First-principles data

gaseous LaOCl, name: chlorooxolanthanum; CCSD(T)//ωB97X-D3(BJ) (remark: not checked against measurements); vertical ionization energy: 9.31 eV; adiabatic ionization energy: 9.15 eV; vertical electron affinity: 0.99 eV; adiabatic electron affinity: 1.00 eV; anion vertical detachment energy: 1.10 eV
gaseous ZnF(acac), name: (acetylacetonato)fluorozinc; B2GP-PLYP-D3(BJ)//ωB97X-D3(BJ) (remark: not checked against measurements); vertical ionization energy: 9.34 eV; adiabatic ionization energy: 8.88 eV; vertical electron affinity: 0.11 eV; adiabatic electron affinity: 0.46 eV; anion vertical detachment energy: 0.73 eV
gaseous GaBr3(SMe2), name: tribromo(dimethyl sulfide)gallium; ωB97M-V//ωB97X-D3(BJ) (remark: not checked against measurements); vertical ionization energy: 10.06 eV; adiabatic ionization energy: 9.32 eV; adiabatic electron affinity (the anion is in loosely held pieces): 1.21 eV; anion vertical detachment energy (the anion is in loosely held pieces): 3.42 eV
gaseous Zr(NH2)(NMe2), name: amido(dimethylamido)zirconium; r²SCAN-D4//ωB97X-D3(BJ) (remark: not checked against measurements; a ground state's spin is unsure; not a one-electron transition, so may not be a spectrum's first strong band); vertical ionization energy: 5.80 eV
gaseous PbCl4, name: lead tetrachloride; PBE0-D3(BJ)//ωB97X-D3(BJ) (remark: not checked against measurements); vertical ionization energy: 11.59 eV; adiabatic ionization energy: 10.87 eV; vertical electron affinity: 2.85 eV; adiabatic electron affinity: 3.81 eV; anion vertical detachment energy: 4.39 eV
gaseous TiCl2(NMe2)2, name: dichlorobis(dimethylamido)titanium; ωB97M-V//ωB97X-D3(BJ) (remark: not checked against measurements); vertical ionization energy: 8.64 eV; adiabatic ionization energy: 7.91 eV; vertical electron affinity: 0.90 eV; adiabatic electron affinity: 1.64 eV; anion vertical detachment energy: 2.08 eV
gaseous SnCl3(NCO), name: trichloro(isocyanato)tin; r²SCAN-D4//ωB97X-D3(BJ) (remark: not checked against measurements); vertical ionization energy: 10.88 eV; adiabatic ionization energy: 10.64 eV; vertical electron affinity: 1.29 eV; adiabatic electron affinity: 2.66 eV; anion vertical detachment energy: 3.82 eV
gaseous YCl2(NEtMe), name: dichloro(ethylmethylamido)yttrium; ωB97M-V//ωB97X-D3(BJ) (remark: not checked against measurements); vertical ionization energy: 8.44 eV; adiabatic ionization energy (the cation is rearranged): 7.70 eV; vertical electron affinity: 0.77 eV; adiabatic electron affinity: 0.93 eV; anion vertical detachment energy: 1.11 eV